Calculated properties

When Al1 Be2 F8 K1 (C2/m, monoclinic) is calculated with r²SCAN, the ΔHf is -3.6 eV/atom. We ran r²SCAN on Ga1 Mn1 Ni2 (I4/mmm, tetragonal) and found that its magnetic moment is 1.2 μB/atom. In experiments on Ga1 Mn1 Ni2 (Fm-3m), the saturation moment per atom is 1.04 μB.